First-principles data

transition-state theory on r²SCAN+rVV10 predicts that the reaction O-H* + HfCl4 → O-HfCl3* + HCl at a full inhibitor layer of benzotriazole (bound by benzotriazole + OH* → C6H4N3* + H2O; 2.1 per nm²) on amorphous SiO2 surface bearing 4.1 OH groups per nm² (1.45 nm² cell, gas at 10 Pa) (remark: not checked against measurements; one patch of a glass that a learned potential made; the slab has a lower form; with estimated vibrations) has an activation energy for reaction out of the adsorbed state from the Arrhenius equation at 250 °C of 0.85 eV, a log₁₀ of the Arrhenius prefactor for the surface reaction starting from the adsorbed state, in s⁻¹, at 250 °C of 13.1, a log10(k/s⁻¹) from the adsorbed state at 250 °C of 4.9 and a log10 γ (γ = reaction probability per collision) at 250 °C of -1.7. r2SCAN gives an H atom (of a hydroxyl; nearest O at 0.978 and 2.25 Å; its O has Ga at 1.93 Å (which has 4 O), Ga at 1.95 Å (5 O)) at interstitial H (charge +1; as a hydroxyl; nearest metals Ga at 2.4 Å, Ga at 2.5 Å, Zn at 2.7 Å, Ga at 3.0 Å and Ga at 3.1 Å) in InGaZnO4 in the amorphous phase (remark: such values missed their lab check, which had only other elements; a learned potential made the glass) a C_Q(²H) of 0.261 MHz and an asymmetry parameter η of the electric field gradient tensor of 0.08.